Computed values

[HSE06 on r2SCAN geometries] glassy InGaZnO4, Ga atom (bonded to 5 O; 3.92 Å from the defect) at an O vacancy holding one H (charge -1; as H on metal; the missing O was bonded to 3 In and 1 Zn; nearest metals In at 1.7 Å, Zn at 1.7 Å, In at 2.1 Å, In at 2.5 Å and Ga at 3.6 Å) (remark: such values missed their lab check; a learned potential made the glass; it may ionize in a larger cell; metals trap two of the electrons, and in HSE06 such forms are almost never as stable as charge +1): ⁷¹Ga NMR quadrupolar coupling parameter C_Q = -13.7 MHz
[PBE0-D3(BJ)/SMD//B3LYP-D4] the aqueous oxidation of the In-As bond of In(OH)2(H2O)-AsH2 (a cluster model of InAs) by Cl2, 3 further explicit waters, etchant at 1 mol/L, multistep oxidation (remark: this method missed its lab check; another path, with a much lower barrier, may be taken instead; rough, as its top isn't a saddle; the metal has fewer neighbors than in many solids, so may react far more easily than its film; the metal may hold too few waters; ωB97M-V's barriers on metals are below measured ones): largest free energy barrier at 25 °C measured from the reactants or any preceding minimum = 5.6 kJ/mol, log10 k (Eyring, per bond, k in s⁻¹, 25 °C, 1 M etchant) = 11.8
[DFT-r2SCAN] glassy Ga2O3, O atom (neighbours Ga at 1.85 Å (which has 5 O), Ga at 1.90 Å (5 O), Ga at 1.94 Å (4 O); 2.62 Å from the defect) at interstitial H (charge -1; as H on metal; nearest metals Ga at 1.7 Å, Ga at 1.8 Å, Ga at 2.6 Å, Ga at 2.9 Å and Ga at 3.2 Å) (remark: such values missed their lab check; a learned potential made the glass; usually not the lowest form at this charge): nuclear quadrupole coupling constant C_Q of ¹⁷O = 4.95 MHz, η (EFG) = 0.65
[DD-r2SCAN] bixbyite In2O3 [Ia-3], Sn on In's site next to a vacancy of In, on the In site with 6 O neighbours at a mean 2.18 Å and the In site with 6 O neighbours at a mean 2.19 Å, net spin 1 μB at charge +1 and 0 μB at charge 0 (remark: one charge is never the lowest (negative U); the host also self-traps holes; such values missed their lab check): vertical emission energy for radiative capture of a hole by the defect in charge state 0 = 0.85 eV
[ωB97M-V/C-PCM//B3LYP-D4] the aqueous cleavage of the Si-O bond of Si(OH)3-OH by acid hydrolysis with H3O⁺, 2 further explicit waters, etchant at 1 mol/L, associative path (remark: this method missed its lab check; probably too high, as the hydronium must stay beside the bond): largest free energy barrier at 25 °C measured from the reactants or any preceding minimum = 53.8 kJ/mol, log10 k (Eyring, per bond, k in s⁻¹, 25 °C, 1 M etchant) = 3.4
[r2SCAN+rVV10] hydroxylated (101) face of α-cristobalite SiO2 with 4.9 OH nm⁻² present as single silanols, band of the antisymmetric C-H stretch of CH3 bonded to Si (6 modes per cell) at the reacting site before the step O-SiMe3* + SiH(NMe2)3 → O-SiH(NMe2)2* + SiMe3(NMe2) (earlier: SiMe3(NMe2) binds at O-H and loses NMe2 as HNMe2), 1.6 nm² cell: ⟨d⟩ of the stretching bonds = 1.095 Å, k_∥ (Cartesian, interatomic, along the bond) = 30.0 eV/Å²
[rev-vdW-DF2] reaction Rh(hfac)(CO)2* → Rh(CO)2* + hfac* on Rh(111) precovered with 2.5 CH3 per nm², 1.57 nm² cell, hfac: hexafluoroacetylacetonate (remark: the barrier may be too high, as the path starts above the reactants' lowest state; the search may have missed a lower arrangement of the layer): TS Rh···O distance (bond cleavage) = 3.15 Å, ν‡ (magnitude of the imaginary frequency, fixed slab) = 47 cm^-1, net charge on the adsorbate at the saddle point (Bader partitioning) = -1.29 e, change in forward activation energy on including zero-point energy = -0.03 eV
[r2SCAN with half a core hole] amorphous Ga-Zn-O with Ga:Zn = 5:1, O atom (neighbours Ga at 1.82 Å (which has 4 O), Ga at 1.88 Å (4 O), Zn at 1.99 Å (4 O)), defect-free, quenched sample 3, 1 eV broadening, energy scale calibrated to ZnO's measured peak (remark: such values missed their lab check; a learned potential made the glass): leading-edge position of the O K-edge XAS at σ_abs = 0.25 Mb = 532.81 eV, O K-edge XAS intensity-weighted average energy (IWAE, 528–548 eV) = 539.23 eV, oxygen K-edge absorption peak energy (1st of 4 peaks) = 535.2 eV, O K-edge XAS peak position (peak 2 of 4) = 537.3 eV, O K-edge photoabsorption peak location (no. 3 of 4) = 543.4 eV, O K-edge XANES peak energy (peak 4 of 4) = 545.9 eV
[r2SCAN+rVV10] a shorted capacitor of polar (Pca21) Hf0.5Zr0.5O2 (001) between Si-ended CoSi2(001) electrodes, 8 cation planes thick, ordered alloy, fluorite-type CoSi2 strained to fit the film, abrupt single-domain model, polarization counted from cubic fluorite, with 1 O removed for each outermost cation at its top interface, at the bottom electrode (remark: this method missed its lab check; the electrode is strained by up to 5.1%; includes any change in the interface's bonding): effective screening length λ = -0.028 Å
[DFT-r2SCAN] PtAl2 (platinum dialuminide) [Fm-3m, No. 225], fluorite-type structure, under a constant hydrostatic pressure of 8 GPa, in tension along [100], other stresses relaxed, stress and strain counted from the hydrostatic state (remark: past the first instability in r2SCAN): true stress at 40% elongation = 39.6 GPa, true stress at 42.5% elongation = 41.5 GPa, true stress at 45% elongation = 43.1 GPa, true stress at 47.5% elongation = 44.4 GPa, true stress at 50% elongation = 45.6 GPa, true stress at 52.5% elongation = 46.4 GPa
[DFT-HSE06] Si3N4-covered Si(001), Si atom (bonded to 1 N at 1.62 Å and 2 Si at 2.39 to 2.46 Å; 3.0 Å from the defect's centre; 0.5 Å into the Si from the interface) at a Si vacancy (charge 0; 2.5 Å into the Si from the interface) in a stack (remark: one small model of the interface; atoms move off their sites): IAO atomic charge of silicon in the electronic ground state = 0.62 e
[DFT-r2SCAN] 2H-molybdenum disulphide [P6_3/mmc, No. 194], hydrogen–titanium defect pair (H_i–Ti_Mo), 2H polytype, at the measured lattice, charge -1: Bader charge on a single S atom at 0.8 Å from the defect centre = -0.51 e, average partial charge from Bader analysis of 2 sulfur atoms 2.5 Å away from the defect center = -0.74 e, Bader charge on a single S atom at 3.0 Å from the defect centre = -0.73 e, Bader charge on a single S atom at 3.4 Å from the defect centre = -0.64 e, average partial charge from Bader analysis of 2 molybdenum atoms 3.6 Å away from the defect center = 1.23 e, mean Bader charge on the 2 S atoms in the lower-valued of 2 groups at 3.9 Å from the defect centre = -0.72 e
[rev-vdW-DF2] bare (100) surface of ZrN, ordered monolayer of the phosphonic acid C18H39O3P (R-PO(OH)2 → RPO3H* + ½ H2, R = octadecyl), 3.82 molecules per nm², 2 per cell: number of gauche defects in the chains = 0 per cell, ⟨N_bonds⟩ (molecule–surface) = 2 per molecule, average adsorbate–substrate bond length d(O–Zr) = 2.21 Å
[ωB97M-V without VV10//ωB97X-D3(BJ)] gaseous GeMe3(NiPr2), name: (diisopropylamino)trimethylgermane: dipole moment μ = 0.27 D
[rev-vdW-DF2] NH2* + O* → NH* + OH* reaction on the θ phase of CuAl2, (101) surface, Al/Cu-terminated (remark: not checked against measurements): surface reaction energy ΔE, each adsorbate in its own cell = 0.74 eV
[rev-vdW-DF2] hydroxylated wurtzite ZnO(0001), with 5.6 bridging OH per nm², ordered monolayer of the aminosilane C14H16F17NSi (O-H* + R-SiMe2(NMe2) → O-SiMe2R* + HNMe2, R = 1H,1H,2H,2H-perfluorodecyl) (remark: not checked against measurements; the polar slab has an unscreened field; a small difference, which magnifies errors): reaction energy per additional molecule as coverage goes from 2.22 to 2.77 nm⁻² (negative if favourable) = -1.8 eV
[rev-vdW-DF2] bare (1-102) surface of α-Al2O3, ordered monolayer of the sulfonic acid C8H18O3S (R-SO3H → RSO3* + H*, R = octyl, H* on a surface anion), 2.74 molecules per nm², 2 per cell (remark: this kind of calculation missed its lab check; such tilts were far too large): tail tilt ⟨θ⟩ from the surface normal = 61 deg
[RPBE at r2SCAN's lattice] HfZrO4 [Pc], W on Hf's site next to interstitial O, polar orthorhombic phase, Hf and Zr in alternate (001) planes, charge 0, at a 3-fold site of O, C1 symmetry: O-W bond distance at the defect site = 1.827 Å
[r2SCAN+rVV10 on r2SCAN geometries] one additional Rh atom in an amorphous borosilicate network with four B atoms per 15 Si atoms, charge 0, mean over cells (remark: not checked against measurements; the glass is a bond-switching model): energy barrier to migrate 10 Å from the most stable site = 1.08 eV
[DFT-HSE06] 4H-silicon carbide, scandium–boron defect pair (ScSi–BC), 4H polytype, charge -1, spin 1/2, on the hexagonal site of C and the quasi-cubic site of Si, about Cs symmetry, nucleus: Si with 3 C at 1.88 to 1.89 Å and 1 B at 1.90 Å, 1.9 Å from the atom with the most spin, mean of 2 alike (remark: the isotropic part lacks core polarization): ²⁹Si Fermi contact term = 29.1 MHz, ²⁹Si anisotropic hyperfine parameter b (with A∥ = a + 2b) = 1.00 MHz
[ωB97M-V/SMD//B3LYP-D4] second intermediate in the aqueous cleavage of the Si-N bond of Si(NHSiH3)(NH2)2-NHSiH3 (a cluster model of silicon nitride) by F⁻ with NH4⁺, 3 further explicit waters, etchant at 1 mol/L, its parts already together, associative path; at this point: adduct: Si-N Wiberg bond order (bond to the leaving group) = 0.39, IAO partial charge of the central Si = 1.76 e, IAO-derived partial atomic charge on the N being displaced = -0.95 e, bond order (Wiberg) of the new Si–F linkage = 0.47
[DD-PBE0 on HSE06 geometries] monoclinic ZrO2 [P21/c], C on O's site next to Ge on Zr's site, charge +1, spin 1/2, on the O site with 4 Zr at a mean 2.21 Å, about C1 symmetry, nucleus: Zr with 7 O at 2.02 to 2.33 Å, 3.24 Å from the atom with the most spin (remark: this charge is never the stable one; the isotropic part lacks core polarization): b(⁹¹Zr) (axial hf coupling, A∥ = a + 2b) = -1.47 MHz
[optB86b-vdW on r2SCAN geometries] Os (osmium) [P6_3/mmc, No. 194], vanadium diffusion via vacancies, on Os's site, paired with a vacancy of Os (remark: the same calculation in r2SCAN missed its lab check on differences between solutes): Q with thermal equilibrium vacancies = 6.34 eV, activation energy for diffusion with a frozen-in vacancy concentration = 3.03 eV
[DFT-r2SCAN] interfacial Cl in the Mo(110)/Si3N4(0001) coincidence interface (beta polymorph of Si3N4), substituting for Mo 1.3 Å from the interface plane, one solute atom per 1.05 nm², matched at 15:2 surface cells, rotated by 19.5°, Si3N4 strained by 3.6% and 1.5% (remark: not checked against measurements; an idealized interface, with no sites tried inside the Si3N4; a lower structure may exist; a lower, rearranged form isn't counted): segregation energy from substitutional solution in bulk molybdenum (negative when the solute is bound) = -2.13 eV
[DFT-r2SCAN] 2H-tungsten disulfide [P6_3/mmc, No. 194], tantalum–chlorine defect pair (TaW–ClS), 2H polytype, at the measured lattice, charge 0: Bader charge on a single S atom at 2.5 Å from the defect centre = -0.75 e, average partial charge from Bader analysis of 2 sulfur atoms 2.6 Å away from the defect center = -0.75 e, average partial charge from Bader analysis of 2 tungsten atoms 2.6 Å away from the defect center = 1.31 e, average partial charge from Bader analysis of 3 sulfur atoms 3.4 Å away from the defect center = -0.71 e, average partial charge from Bader analysis of 2 tungsten atoms 3.4 Å away from the defect center = 1.33 e, average partial charge from Bader analysis of 2 sulfur atoms 4.1 Å away from the defect center = -0.68 e
[HSE06 on r2SCAN geometries] amorphous In-Zn-O with In:Zn = 2:1, O atom (of a hydroxyl; neighbours Zn at 1.93 Å (which has 4 O), Zn at 2.19 Å (5 O), In at 2.44 Å (6 O); H at 0.986 Å; 0.99 Å from the defect) at interstitial H (charge -1; as a hydroxyl; nearest metals Zn at 2.5 Å, Zn at 2.6 Å, In at 2.7 Å, In at 2.8 Å and In at 2.9 Å) (remark: such values missed their lab check; a learned potential made the glass; metals trap two of the electrons, and in HSE06 such forms are almost never as stable as charge +1; includes a lasting rearrangement of the glass): nuclear quadrupole coupling constant C_Q of ¹⁷O = -4.42 MHz, η (EFG) = 0.81
[HSE06-D3(BJ)//r2SCAN+rVV10 with a ωB97M-V cluster correction] β-Si3N4(10-10) with 4.5 NH2 and 4.5 NH per nm², etch step (*N)3Si(OH) + H2O(g) → (*N)2Si(OH)2 + *NH (H2O breaking the Si-N back bond, with a neighbouring group of the surface as the proton's relay), 1.32 nm² cell (remark: r2SCAN+rVV10 missed its lab check on barriers): activation energy from the adsorbed state = 2.97 eV, ΔE_TS vs. isolated reactants = 2.38 eV, back-reaction barrier = 2.55 eV
[DFT-r2SCAN] In-Ga-Zn oxide (amorphous, 4:1:1 metal atomic ratio), In atom (bonded to 6 O; 2.58 Å from the defect) at interstitial H (charge +1; as a hydroxyl; nearest metals In at 2.4 Å, In at 2.6 Å, In at 2.7 Å, Ga at 2.8 Å and Ga at 2.8 Å) (remark: not checked against measurements; a learned potential made the glass; includes a lasting rearrangement of the glass; without the cell's charged background, about 0.2 eV higher per unit of positive charge; with the core hole its sign may differ): initial-state In 1s core-level binding energy shift relative to the In average in the defect-free film = -0.09 eV, initial-state ΔBE(In 1s) vs. the same atom without the defect = 0.09 eV
[r2SCAN+rVV10] bare iridium (111) substrate, band of the symmetric C-H stretch of CH3 bonded to Ga (2 modes per cell) at the reacting site after the step GaMe3 → GaMe2* + Me*, 1.0 nm² cell (remark: such values missed their lab check in r2SCAN+rVV10; the product may have lower forms): mean harmonic wavenumber weighted by IR intensity = 3006 cm^-1, band position with Morse anharmonic correction = 2876 cm^-1, harmonic frequency ω of the deuterated analog (D for H) = 2152 cm^-1
[r2SCAN molecular dynamics] hydroxylated monoclinic HfO2(001), with 7.6 bridging OH per nm², then modified (OH replaced by F: 0.9 per nm²), recoil ejection of HfF from the surface, kick along the outward normal to the group HfF as a whole with ligands that it shared with its neighbours, which has 5 Hf-O and 1 F-Hf bonds to the surface and whose Hf lies 1.75 Å below the highest atom, 1.06 nm² cell at 0 K, one trajectory after a recoil of 17.99 eV, the departing fragment being the kicked atoms with any ligands that hung on them, less any that have broken away (remark: may be off, as the trajectory didn't conserve energy well): highest inward force on the departing fragment = 6.80 eV/Å, height gained by the departing fragment at the maximum pull-back force = 0.48 Å
[DFT-HSE06] cubic diamond (carbon), magnesium–arsenic defect pair (MgC–AsC), charge 0, spin 1/2, about C3v symmetry, nucleus: As with 3 C at 1.83 to 1.84 Å and 1 Mg at 2.19 Å, part of the defect and with the most spin (remark: the isotropic part lacks core polarization; in a test radical the isotropic part was over 25% off the all-electron value): ⁷⁵As isotropic hyperfine coupling constant a_iso = 2506 MHz, axial hyperfine interaction parameter b for ⁷⁵As (where A∥ = a + 2b) = 107 MHz
[r2SCAN with HSE06 band edges] alpha-AlF3 [R-3c], interstitial Ag, in the growth that favours it most, with chemical potentials relative to the elements of 0 eV for Ag (remark: a lower state may be missing; not checked against measurements): formation energy at the VBM for charge state +1 = -2.84 eV, formation energy at the VBM for charge state 0 = 6.09 eV, formation energy ΔE_f with the Fermi level at the center of the bandgap = 2.42 eV